Calculations on the etch step (*N)2(*NH)SiF + HF(g) → (*N)2SiF2···*NH2 (HF adding across the Si-N back bond (to *NH)) on β-Si3N4(0001) with 6.0 NH2 and 6.0 NH per nm² (1.50 nm² cell) with RPBE//r2SCAN+rVV10 (remark: r2SCAN+rVV10 missed its lab check on barriers) yield an activation energy from the adsorbed state of 1.59 eV, an energy of the transition state relative to the isolated reactants of 1.20 eV and a reverse activation barrier, E_a,rev of 0.43 eV. Calculations on the reaction SiH2(NEt2)2 → SiH2(NEt2)* + NEt2* (dissociative adsorption) on bare Ge(100), with buckled dimers (p(2×2)) (1.28 nm² cell) with RPBE//r2SCAN+rVV10 (remark: r2SCAN+rVV10 missed its lab check on barriers; crowded by its periodic images) yield an activation energy from the adsorbed state of 0.47 eV, an apparent activation energy (TS relative to the separated reactants) of 1.03 eV, a barrier for the reverse reaction of 0.39 eV and an overall reaction barrier, maximum energy rise from any state to a subsequent state of 1.03 eV. Calculations on the reaction Y-O-H* + SiH(NMe2)3 → Y-O-SiH(NMe2)2* + HNMe2 (next cycle's ligand exchange; following O-H* + YCp3 → O-Y(C5H5)2* + CpH and then O-Y(C5H5)2* + H2O → O-Y(C5H5)(OH)* + CpH and then O-Y(C5H5)(OH)* + H2O → O-Y(OH)2* + CpH; the grafted Y is bonded to three O and one OH of the surface) on α-cristobalite SiO₂(101) with a single-silanol density of 4.9 nm⁻² (1.63 nm² cell) with HSE06-D3(BJ)//r2SCAN+rVV10 (remark: r2SCAN+rVV10 missed its lab check on barriers; a barrierless path may exist; a higher saddle may lie on the way; a surface group had already gained or lost an atom, unlike in the equation; the reference surface relaxed to a lower form; the starting fragment isn't quite the equation's) yield an activation energy from the adsorbed state of 1.19 eV, a ΔE‡ relative to separated reactants of -0.02 eV, a reverse activation energy relative to the adsorbed products of 1.18 eV and a maximum rise in energy from any state to a later one on the full reaction and desorption profile of 1.19 eV. Calculations on the reaction SiH2(NEt2)2 → SiH2(NEt2)* + NEt2* (dissociative adsorption) on bare monoclinic HfO2(-111) (1.31 nm² cell) with rev-vdW-DF2//r2SCAN+rVV10 (remark: r2SCAN+rVV10 missed its lab check on barriers; a higher saddle may lie on the way) yield an activation energy from the adsorbed state of 0.10 eV, an apparent activation energy (TS relative to the separated reactants) of -1.31 eV, a barrier for the reverse reaction of 0.04 eV and an overall reaction barrier, maximum energy rise from any state to a subsequent state of 0.10 eV. Calculations on the reaction GeH4(g) → GeH3* + H* (dissociative adsorption) at two top atoms that face each other across a trough (bare Si and bare Si) on H/Si(110) surface, H-covered everywhere but the reaction site (1.25 nm² cell) with r2SCAN+rVV10 (remark: this method missed its lab check on barriers; a barrierless path may exist; the saddle may be that of another motion) yield an activation energy from the adsorbed state of 0.02 eV, an apparent activation energy (TS relative to the separated reactants) of -0.08 eV, a barrier for the reverse reaction of 2.41 eV and an overall reaction barrier, maximum energy rise from any state to a subsequent state of 0.02 eV. Calculations on the ligand transfer F* + CH3OH → OCH3* + HF, which hands OCH3 to a top Ga atom (originally bonded to 3 F and 2 O) on fluorinated β-Ga2O3(010), with 11.6 F per nm² (1.37 nm² cell) with HSE06-D3(BJ)//r2SCAN+rVV10 (remark: r2SCAN+rVV10 missed its lab check on barriers; the surface is metastable, as it has a lower form) yield an activation energy from the adsorbed state of 1.18 eV, an energy of the transition state relative to the isolated reactants of -0.52 eV, a reverse activation energy from the adsorbed products of 0.79 eV and an effective activation energy E_a,eff (largest uphill climb from any state to a later one, desorption included) of 1.48 eV.